Simulation summary

Calculations on Fe<sub>7</sub>Ni in Pmmm, orthorhombic (-1.5% (001) biaxial strain) with optPBE-vdW yield a density of states within about 0.2 eV of the Fermi energy of 1.096 states/eV per atom, a near-E<sub>F</sub> spin polarization of -20.23 % and a largest on-site spin moment of 2.617 μ_B.